When the neutral point defect Pt_Ga in FePt2Ga (I4/mmm, #139) (32-atom cell, from the pure elements) is calculated with DFT-PBEsol, the formation energy is 0.48 eV.

When the neutral point defect V_Pt (next to 1 Al, 2 Ge, 4 Pt and 4 Sc) in Sc2Pt4AlGe (Amm2, #38) (24-atom cell, from the pure elements) is calculated with TM (remark: doubtful: it includes the strain energy of another functional's geometry), the formation energy is 2.45 eV.

We ran rVV10 on the neutral point defect Cu_i in Hf4TaSe10 (C2/m, #12) (30-atom cell, from the pure elements) (remark: doubtful: the cells may differ in a second way, such as a distortion that only some of them made, so their differences needn't come from the stated change) and found that its formation energy is 0.61 eV.

We ran rVV10 on the neutral point defect Vac_S (site 3 of 4) in Hf3VS8 (P2/m, #10) (24-atom cell, from the pure elements) and found that its formation energy is 3.87 eV.

We ran r²SCAN+SOC on the neutral point defect Sc_Pt (14-fold site) in Mg2Sc2Pt3 (R-3m, #166) (49-atom cell, from the pure elements) (remark: doubtful: it includes the strain energy of another functional's geometry) and found that its formation energy is 1.85 eV.

When the neutral point defect V_Cu in Ba4Mg2RhCu (P-6m2, #187) (32-atom cell, from the pure elements) is calculated with DFT-HSE06 (remark: doubtful: it includes the strain energy of another functional's geometry), the formation energy is 0.43 eV.

When the neutral point defect Bi_i in BiSb5Se6Te3 (P1, #1) (30-atom cell, from the pure elements) is calculated with DFT (LDA) (remark: doubtful: it includes the strain energy of another functional's geometry), the formation energy is 1.46 eV.

We ran DFT-r2SCAN on a neutral Se vacancy in Nb4GaTe6Se2 (Imm2) (26-atom cell, from the pure elements) and found that its formation energy is 3.77 eV.

We ran r²SCAN-L on the neutral point defect V_Pb (site 2 of 3) in Pb5SnTe6 (P2/m, #10) (24-atom cell, from the pure elements) (remark: doubtful: it includes the strain energy of another functional's geometry) and found that its formation energy is 1.96 eV.

We ran MS1 on the neutral point defect Al_Zn (4-fold site) in Sr2Zn3Al5 (P-4m2, #115) (30-atom cell, from the pure elements) (remark: doubtful: it includes the strain energy of another functional's geometry) and found that its formation energy is -0.21 eV.

We ran DFT-r2SCAN on the neutral point defect Zn_Ag in IrAg2Zn5 (C2/m, #12) (32-atom cell, from the pure elements) and found that its formation energy is 0.05 eV.

When the neutral point defect V_Pd (site 2 of 3) in Pd5Au2Ag (Pbam, #55) (32-atom cell, from the pure elements) is calculated with DFT-HSE06 (remark: doubtful: it includes the strain energy of another functional's geometry), the formation energy is 1.22 eV.

When the neutral point defect V_Sr (next to 8 Ag and 4 Si) in SrAgSi (I-4m2, #119) (30-atom cell, from the pure elements) is calculated with DFT-PBEsol, the formation energy is 3.21 eV.

When the neutral point defect Ca_i in Ca2Pt3InAl4 (P-4m2, #115) (30-atom cell, from the pure elements) is calculated with DFT-PBEsol, the formation energy is 2.21 eV.

When a neutral Ti vacancy in MgTiGa2 (P4/mmm) (32-atom cell, from the pure elements) is calculated with r²SCAN+SOC, the formation energy is 1.23 eV.

When the neutral point defect Mg_Y in Mg3Y3Au2Cu (P31m, #157) (27-atom cell, from the pure elements) is calculated with SOGGA11 (remark: doubtful: it includes the strain energy of another functional's geometry), the formation energy is 0.61 eV.

We ran rev-vdW-DF2 on the neutral point defect V_Sb (site 1 of 3) in SbS (P-3m1, #164) (36-atom cell, Sb-rich) and found that its formation energy is 1.18 eV.

We ran DFT-PBEsol on the neutral point defect C_i in Cu3Si (C2/m, #12) (32-atom cell, Cu-rich) and found that its formation energy is 2.78 eV.

When the neutral point defect Fe_Co (next to 4 Co, 2 Fe, 2 Mn and 4 Ni) in MnFe2Co3Ni6 (P2/m, #10) (24-atom cell, from the pure elements) is calculated with DFT-PBEsol, the formation energy is 0.21 eV.

When the neutral point defect V_La in NaLaSe2 (R-3m, #166) (52-atom cell, from the pure elements) is calculated with vdW-DF-C09 (remark: doubtful: it includes the strain energy of another functional's geometry), the formation energy is 9.01 eV.

When a neutral Zn-on-Tl antisite in LiTlZnSe2 (C2/m) (30-atom cell, from the pure elements) is calculated with DFT-HSE06 (remark: doubtful: it includes the strain energy of another functional's geometry), the formation energy is 1.63 eV.

We ran DFT (LDA) on the neutral point defect V_N in Sc2InN (Cmcm, #63) (32-atom cell, from the pure elements) (remark: doubtful: it includes the strain energy of another functional's geometry) and found that its formation energy is 5.45 eV.

We ran DFT-PBEsol on the neutral point defect V_Zn (site 1 of 2) in Cd3Hg3Zn2Se8 (Cmm2, #35) (32-atom cell, from the pure elements) and found that its formation energy is 2.85 eV.

When the neutral point defect V_B in Hf2BTe (R-3m, #166) (28-atom cell, from the pure elements) is calculated with r²SCAN+SOC (remark: doubtful: it includes the strain energy of another functional's geometry), the formation energy is 2.62 eV.

We ran DFT-HSE06 on the neutral point defect V_Ga in InGaAlP3 (P21, #4) (24-atom cell, from the pure elements) (remark: doubtful: it includes the strain energy of another functional's geometry) and found that its formation energy is 5.40 eV.

When the neutral point defect V_Al (9-fold site) in BaPtAl6 (P4/mmm, #123) (32-atom cell, from the pure elements) is calculated with DFT-HSE06 (remark: doubtful: it includes the strain energy of another functional's geometry), the formation energy is 2.23 eV.

We ran SOGGA11 on the neutral point defect Ni_Y (site 1 of 2) in YNiP (P63/mmc, #194) (36-atom cell, from the pure elements) (remark: doubtful: it includes the strain energy of another functional's geometry) and found that its formation energy is 3.78 eV.

We ran BEEF-vdW on the neutral point defect V_Ni (site 1 of 2) in CoPtNi6 (P-6m2, #187) (24-atom cell, from the pure elements) (remark: doubtful: it includes the strain energy of another functional's geometry) and found that its formation energy is 0.95 eV.

We ran OFR2 on the neutral point defect Nb_Hf (site 1 of 2) in TiHf2NbO8 (Cmm2, #35) (24-atom cell, from the pure elements) (remark: doubtful: it includes the strain energy of another functional's geometry) and found that its formation energy is 2.82 eV.

When the neutral point defect H_i in CaNbSi2O7 (C2, #5) (33-atom cell, from the pure elements) is calculated with DFT-HSE06 (remark: doubtful: it includes the strain energy of another functional's geometry), the formation energy is 0.28 eV.

We ran r²SCAN+D3(BJ)-ATM on the neutral point defect V_P (next to 2 Al and 2 In) in In3Al3P2Sb4 (P1, #1) (24-atom cell, from the pure elements) (remark: doubtful) and found that its formation energy is 2.69 eV.

When a neutral Se vacancy (next to 1 Cd, 2 Mg and 1 Zn) in Mg2CdZnSe4 (Cm) (32-atom cell, from the pure elements) is calculated with DFT-HSE06, the formation energy is 3.72 eV.